diamond cubic Si [Fd-3m], interstitial F next to interstitial O, net spin 1 μB at charge 0 and 0 μB at charge -1, in a metastable form at charge 0 | HSE06 (remark: one charge is never the lowest (negative U); from an extrapolated curve; such values missed their lab check) | E(q = 0, R$_{eq}$ of q = -1) − E(q = 0, R$_{eq}$ of q = 0) 0.29 eV | S (q = 0, from the q = -1 geometry) 11
BN [F-43m], C on N's site next to a vacancy of N, charge +1, spin 1/2, about Cs symmetry, nucleus: B with 3 N at 1.57 Å and 1 C at 1.62 Å, 5.28 Å from the atom with the most spin | r2SCAN on HSE06 geometries | ¹¹B quadrupolar coupling constant C$_{Q}$ -0.85 MHz | Voronoi atomic spin population ρ 0.017 electrons